According to r²SCAN+rVV10, an individual Zr adatom at the Cu(111) B-step with triangular microfacets (remark: this method missed its lab check on metal adatoms; one such structure, met by chance) has a ΔE_ads relative to the free atom, after incorporation into or rearrangement of the surface of -5.539 eV.

According to r²SCAN+rVV10, an individual Zr adatom at the Al(111) B-step with triangular microfacets (remark: this method missed its lab check on metal adatoms; one such structure, met by chance) has a ΔE_ads relative to the free atom, after incorporation into or rearrangement of the surface of -6.383 eV.

According to RPBE, a single Pt adatom on Ni(111) under 1.5% of biaxial tension (remark: the same calculation in r2SCAN+rVV10 missed its lab check on metal adatoms; one such structure, met by chance) has a ΔE_ads relative to the free atom, after incorporation into or rearrangement of the surface of -4.503 eV.

At the r²SCAN+rVV10 level, a single Ir adatom on bare C54-TiSi2(001) (remark: this method missed its lab check on metal adatoms; a lower site may have been missed; the thin slab distorts; the surface is metastable, as it has a lower form; one such structure, met by chance) shows a ΔE_ads relative to the free atom, after incorporation into or rearrangement of the surface of -9.496 eV.